Calculated properties

r2SCAN gives N4 Sc5 in C2/m, #12 (spin-orbit: if heavy) a ρ(300 K) for 8 nm × 8 nm wire (r2SCAN, SOC-corrected where applicable) of 30.8 μΩ-cm. r2SCAN gives CsCl-type RuSi in Pm-3m a ρ(300 K) for 8 nm × 8 nm wire (r2SCAN, SOC-corrected where applicable) of 24.8 μΩ-cm, an electron mean free time in the Drude model at 300 K of 32.6 fs, a Ziman resistivity ρ_e-ph at T = 77 K (r²SCAN plus SOC correction, if any) of 0.63 μΩ-cm, a ħω_p (r²SCAN) of 5.74 eV, a temperature coefficient of the phonon-limited resistivity at 300 K (r2SCAN, with any spin-orbit correction) of 0.381 % per K and a ρ_max/ρ_min over directions (r2SCAN, SOC-corrected where applicable) of 1.00. r2SCAN predicts that In4 Na1 Pd2 in P4/mmm, #123 has a ρ(300 K) for 8 nm × 8 nm wire (r2SCAN, SOC-corrected where applicable) of 24.3 μΩ-cm, an electron transport relaxation time τ_tr at 300 K (Drude model, r2SCAN, incl. any SOC correction) of 9.1 fs, an electron-phonon resistivity at 77 K in the Ziman approximation of 2.74 μΩ-cm, a ħω_p (r2SCAN, incl. any SOC correction) of 6.53 eV, a temperature coefficient of the phonon-limited resistivity at 300 K (r2SCAN, with any spin-orbit correction) of 0.342 % per K and a ρ_max/ρ_min over directions (r2SCAN, SOC-corrected where applicable) of 1.43. r2SCAN gives Ga3 Nd2 Zn2 in Cmcm, #63 (spin-orbit: if heavy) a ρ(300 K) for 8 nm × 8 nm wire (r2SCAN, SOC-corrected where applicable) of 36.9 μΩ-cm. r2SCAN gives AlB2-type ZrB2 in P6/mmm, #191 a ρ(300 K) for 8 nm × 8 nm wire (r2SCAN, SOC-corrected where applicable) of 29.1 μΩ-cm, an electron transport relaxation time τ_tr at 300 K (Drude model, r2SCAN, incl. any SOC correction) of 46.1 fs, a Ziman resistivity ρ_e-ph at T = 77 K (r²SCAN plus SOC correction, if any) of 0.25 μΩ-cm, a ħω_p (r2SCAN, incl. any SOC correction) of 4.54 eV, a temperature coefficient of the phonon-limited resistivity at 300 K (r2SCAN, with any spin-orbit correction) of 0.518 % per K and a ratio of the resistivity along the least conductive direction to that along the most conductive of 1.23. r2SCAN gives C1 Zn1 Zr2 in Cmcm, #63 a ρ(300 K) for 8 nm × 8 nm wire (r2SCAN, SOC-corrected where applicable) of 38.4 μΩ-cm, an electron transport relaxation time τ_tr at 300 K (Drude model, r2SCAN, incl. any SOC correction) of 12.7 fs, a Ziman resistivity ρ_e-ph at T = 77 K (r²SCAN plus SOC correction, if any) of 4.43 μΩ-cm, a ħω_p (r2SCAN, incl. any SOC correction) of 3.42 eV, a temperature coefficient of the phonon-limited resistivity at 300 K (r2SCAN, with any spin-orbit correction) of 0.402 % per K and a ratio of the resistivity along the least conductive direction to that along the most conductive of 2.38. r2SCAN predicts that N5 Zr8 in R-3m, #166 (spin-orbit: if heavy) has a ρ(300 K) for 8 nm × 8 nm wire (r2SCAN, SOC-corrected where applicable) of 56.2 μΩ-cm. r2SCAN predicts that Zr4NiGe in I422 has a ρ(300 K) for 8 nm × 8 nm wire (r2SCAN, SOC-corrected where applicable) of 82.9 μΩ-cm, an electron transport relaxation time τ_tr at 300 K (Drude model, r2SCAN, incl. any SOC correction) of 5.9 fs, a Ziman resistivity ρ_e-ph at T = 77 K (r²SCAN plus SOC correction, if any) of 16.78 μΩ-cm, a ħω_p (r2SCAN, incl. any SOC correction) of 3.00 eV, a temperature coefficient of the phonon-limited resistivity at 300 K of 0.352 % per K and a ρ_max/ρ_min over directions (r2SCAN, SOC-corrected where applicable) of 1.48. r2SCAN predicts that C3 Nb2 Zr2 in C2/m, #12 has a ρ(300 K) for 8 nm × 8 nm wire (r2SCAN, SOC-corrected where applicable) of 28.3 μΩ-cm, an electron transport relaxation time τ_tr at 300 K (Drude model, r2SCAN, incl. any SOC correction) of 16.5 fs, a Ziman resistivity ρ_e-ph at T = 77 K (r²SCAN plus SOC correction, if any) of 1.67 μΩ-cm, a ħω_p (r2SCAN, incl. any SOC correction) of 3.81 eV, a temperature coefficient of the phonon-limited resistivity at 300 K of 0.458 % per K and a ρ_max/ρ_min over directions (r2SCAN, SOC-corrected where applicable) of 2.31. r2SCAN gives CrB-type VB a ρ(300 K) for 8 nm × 8 nm wire (r2SCAN, SOC-corrected where applicable) of 22.2 μΩ-cm, an electron transport relaxation time τ_tr at 300 K (Drude model, r2SCAN, incl. any SOC correction) of 28.2 fs, a Ziman resistivity ρ_e-ph at T = 77 K (r²SCAN plus SOC correction, if any) of 0.36 μΩ-cm, a ħω_p (r2SCAN, incl. any SOC correction) of 4.15 eV, a temperature coefficient of the phonon-limited resistivity at 300 K of 0.494 % per K and a ρ_max/ρ_min over directions (r2SCAN, SOC-corrected where applicable) of 1.52. r2SCAN predicts that B1 V2 in I4/m, #87 has a ρ(300 K) for 8 nm × 8 nm wire (r2SCAN, SOC-corrected where applicable) of 22.2 μΩ-cm, an electron transport relaxation time τ_tr at 300 K (Drude model, r2SCAN, incl. any SOC correction) of 13.6 fs, a Ziman resistivity ρ_e-ph at T = 77 K (r²SCAN plus SOC correction, if any) of 1.34 μΩ-cm, a ħω_p (r2SCAN, incl. any SOC correction) of 3.98 eV, a temperature coefficient of the phonon-limited resistivity at 300 K (r2SCAN, with any spin-orbit correction) of 0.435 % per K and a ρ_max/ρ_min over directions (r2SCAN, SOC-corrected where applicable) of 1.67. r2SCAN gives N2 Sc1 Ti2 in Immm, #71 a ρ(300 K) for 8 nm × 8 nm wire (r2SCAN, SOC-corrected where applicable) of 35.3 μΩ-cm, an electron transport relaxation time τ_tr at 300 K (Drude model, r2SCAN, incl. any SOC correction) of 11.6 fs, a Ziman resistivity ρ_e-ph at T = 77 K (r²SCAN plus SOC correction, if any) of 1.37 μΩ-cm, a ħω_p (r2SCAN, incl. any SOC correction) of 3.98 eV, a temperature coefficient of the phonon-limited resistivity at 300 K (r2SCAN, with any spin-orbit correction) of 0.472 % per K and a ρ_max/ρ_min over directions (r2SCAN, SOC-corrected where applicable) of 1.36. r2SCAN gives SrPd4Si2 in P42/mnm a ρ(300 K) for 8 nm × 8 nm wire (r2SCAN, SOC-corrected where applicable) of 27.6 μΩ-cm, an electron transport relaxation time τ_tr at 300 K (Drude model, r2SCAN, incl. any SOC correction) of 9.9 fs, a Ziman resistivity ρ_e-ph at T = 77 K (r²SCAN plus SOC correction, if any) of 4.32 μΩ-cm, a ħω_p (r2SCAN, incl. any SOC correction) of 4.29 eV, a temperature coefficient of the phonon-limited resistivity at 300 K (r2SCAN, with any spin-orbit correction) of 0.366 % per K and a ratio of the resistivity along the least conductive direction to that along the most conductive of 1.83. r2SCAN predicts that Si1 Ti2 in I4/mcm, #140 has a ρ(300 K) for 8 nm × 8 nm wire (r2SCAN, SOC-corrected where applicable) of 26.5 μΩ-cm, an electron transport relaxation time τ_tr at 300 K (Drude model, r2SCAN, incl. any SOC correction) of 19.4 fs, a Ziman resistivity ρ_e-ph at T = 77 K (r²SCAN plus SOC correction, if any) of 2.34 μΩ-cm, a ħω_p (r2SCAN, incl. any SOC correction) of 3.14 eV, a temperature coefficient of the phonon-limited resistivity at 300 K (r2SCAN, with any spin-orbit correction) of 0.398 % per K and a ρ_max/ρ_min over directions (r2SCAN, SOC-corrected where applicable) of 2.00. r2SCAN gives KAg3Al2 in Cmcm a ρ(300 K) for 8 nm × 8 nm wire (r2SCAN, SOC-corrected where applicable) of 29.4 μΩ-cm, an electron transport relaxation time τ_tr at 300 K (Drude model, r2SCAN, incl. any SOC correction) of 20.2 fs, a Ziman resistivity ρ_e-ph at T = 77 K (r²SCAN plus SOC correction, if any) of 4.74 μΩ-cm, a ħω_p (r2SCAN, incl. any SOC correction) of 2.86 eV, a temperature coefficient of the phonon-limited resistivity at 300 K (r2SCAN, with any spin-orbit correction) of 0.368 % per K and a ratio of the resistivity along the least conductive direction to that along the most conductive of 8.48. r2SCAN predicts that C1 Nb3 in Pmmn, #59 has a ρ(300 K) for 8 nm × 8 nm wire (r2SCAN, SOC-corrected where applicable) of 37.3 μΩ-cm, an electron transport relaxation time τ_tr at 300 K (Drude model, r2SCAN, incl. any SOC correction) of 12.3 fs, a Ziman resistivity ρ_e-ph at T = 77 K (r²SCAN plus SOC correction, if any) of 3.21 μΩ-cm, a ħω_p (r2SCAN, incl. any SOC correction) of 3.88 eV, a temperature coefficient of the phonon-limited resistivity at 300 K (r2SCAN, with any spin-orbit correction) of 0.392 % per K and a ρ_max/ρ_min over directions (r2SCAN, SOC-corrected where applicable) of 1.34.